Simulation summary

crystal  space group  case  functional  remark  result
Ti₃AlC(001)/m-HfO₂(001)/Ti₃AlC(001) MIM structure  -  O atom (bonded to 3 Hf at 2.00 to 2.14 Å; 2.7 Å from the defect's centre; 4.3 Å into the monoclinic HfO2(001) from the electrode's outer plane) at Mg on Hf's site (2.9 Å into the monoclinic HfO2(001) from the electrode's outer plane) in a stack  r2SCAN meta-GGA  one small model of the interface; the stack's own moments are left out  q_Bader(O) in the ground state -1.36 e; number of extra electrons on the core-ionised atom in bands within approximately 1 eV of the Fermi level 0.00
ordered Hf₀.₅Zr₀.₅O₂  Pc  C incorporated on the O sublattice adjacent to Ga incorporated on the Hf sublattice, polar o-phase, (001) planes stacked Hf/Zr/Hf/Zr, q = +3, O site with 2 × d(Zr–O) of 2.04–2.16 Å and 1 × d(Hf–O) of 2.13 Å  r2SCAN meta-GGA  -  atoms-in-molecules (AIM) charge of one oxygen atom 3.0 Å from the defect's center -1.33 e; atoms-in-molecules (AIM) charge of one zirconium atom 3.2 Å from the defect's center 2.66 e; atoms-in-molecules (AIM) charge of one zirconium atom 3.3 Å from the defect's center 2.64 e; O Bader charge averaged over 2 atoms located 3.4 Å from the center of the defect -1.33 e; atoms-in-molecules (AIM) charge of one hafnium atom 3.8 Å from the defect's center 2.66 e; atoms-in-molecules (AIM) charge of one zirconium atom 3.9 Å from the defect's center 2.68 e
baddeleyite-type HfO₂  -  Ba incorporated on the Hf sublattice adjacent to N incorporated on the O sublattice, q = +3, 3-fold coordinated O site, host O–Hf bond lengths 2.04–2.14 Å  r2SCAN meta-GGA  -  atoms-in-molecules (AIM) charge of one oxygen atom 1.7 Å from the defect's center -0.74 e; atoms-in-molecules (AIM) charge of one oxygen atom 1.8 Å from the defect's center -0.73 e; atoms-in-molecules (AIM) charge of one hafnium atom 2.7 Å from the defect's center 2.56 e; O Bader charge averaged over 2 atoms located 2.9 Å from the center of the defect -1.32 e; atoms-in-molecules (AIM) charge of one oxygen atom 3.0 Å from the defect's center -1.28 e; O Bader charge averaged over 2 atoms located 3.2 Å from the center of the defect -1.35 e
hydroxylated anatase TiO2(001), with 4.7 terminal OH per nm²  -  surface O atom (bonded to H and Ti, and to Ti of the adsorbate; 0.3 Å above the adsorbate-free surface's top heavy atom) beside the adsorbed product of the step O-H* + TiBr4 → O-TiBr3* + HBr, coverage 0.78 per nm²  r2SCAN on r2SCAN+rVV10 geometries  the real surface's full reconstruction is left out; the product may have lower forms  ground-state q_Bader(O) -1.26 e; Bader charge of O with the core hole (hole charge included) -0.83 e
monoclinic ZrO2  P21/c  La on Zr's site next to Y on Zr's site, charge 0, atom: O with 1 O at 1.50 Å, 2 Zr at 2.13 to 2.82 Å, 1 Y at 2.20 Å and 1 La at 2.57 Å, 2.2 Å from the defect  r2SCAN meta-GGA  -  O Bader charge q (ground state) -0.74 e; change in O Bader charge relative to the perfect crystal 0.56 e
adsorbate-free Cu (111) facet  -  O atom (bonded to 3 Cu of the surface) of the adsorbed product of the step MoO2Cl2 → MoOCl2* + O*, adsorbed at an areal density of 1.14/nm²  r2SCAN on r2SCAN+rVV10 geometries  not fully relaxed in its magnetic state; the product may have lower forms  ground-state q_Bader(O) -0.97 e; Bader charge of O with the core hole (hole charge included) -0.72 e; adsorbate's uptake of Bader electrons in response to core ionisation (overstates the charge transfer) 0.79
clean h-La₂O₃(0001) surface  -  surface O atom (bonded to 3 La, and to Si of the adsorbate; 0.5 Å above the adsorbate-free surface's top heavy atom) beside reacted SiHMe3 (split into C3H9Si (on O) and H (on La)), adsorbed at an areal density of 0.83/nm²  r2SCAN on r2SCAN+rVV10 geometries  other products may be lower; a little less sure, as it converged slowly  Bader charge of O with the core hole (hole charge included) -0.92 e
hydroxylated (111) surface of bixbyite-type In₂O₃ with a bridging OH coverage of 3.4 nm⁻²  -  surface O atom (bonded to H and In, and to Mg of the adsorbate; 0.7 Å above the adsorbate-free surface's top heavy atom) beside the adsorbed product of the step O-H* + MgCp2 → O-Mg(C5H5)* + CpH, adsorbed at an areal density of 0.56/nm²  r2SCAN on r2SCAN+rVV10 geometries  the product may have lower forms  ground-state q_Bader(O) -1.39 e; Bader charge of O with the core hole (hole charge included) -0.83 e
hafnon (HfSiO₄)  -  Al incorporated on the Si sublattice adjacent to a Si antisite on the Hf site, charge -1, atom: O with 1 Al at 1.74 Å and 2 Hf at 2.03 to 2.20 Å, 1.7 Å from the defect  r2SCAN meta-GGA  -  O Bader charge q (ground state) -1.42 e; change in O Bader charge relative to the perfect crystal 0.06 e
hydroxylated wurtzite ZnO(0001), with 5.6 bridging OH per nm²  -  surface O atom (bonded to H and Zn, and to O of the adsorbate; donating an H bond to O; 0.5 Å above the adsorbate-free surface's top heavy atom) beside adsorbed atomic O, coverage 0.92 per nm²  r2SCAN on r2SCAN+rVV10 geometries  the slab has an unscreened polarization field; a bond of the surface opens; less sure, as electrons probably drifted into a level that the hole pulls down  Bader charge of O with the core hole (hole charge included) -0.48 e
MgO  -  B incorporated on the Mg sublattice adjacent to Ga incorporated on the Mg sublattice, charge state 0  r2SCAN meta-GGA  -  O Bader charge averaged over 2 atoms located 1.4 Å from the center of the defect -1.65 e; Mg Bader charge averaged over 2 atoms located 2.6 Å from the center of the defect 1.68 e; atoms-in-molecules (AIM) charge of one oxygen atom 2.6 Å from the defect's center -1.60 e; atoms-in-molecules (AIM) charge of one oxygen atom 2.7 Å from the defect's center -1.62 e; Mg Bader charge averaged over 2 atoms located 2.7 Å from the center of the defect 1.67 e; O Bader charge averaged over 2 atoms located 2.8 Å from the center of the defect -1.64 e
alpha-SnO  -  N incorporated on the O sublattice adjacent to an O vacancy defect, charge +1, atom: O with 4 Sn at 2.15 to 2.42 Å, 2.4 Å from the defect  r2SCAN meta-GGA  -  O Bader charge q (ground state) -1.31 e; change in O Bader charge relative to the perfect crystal 0.01 e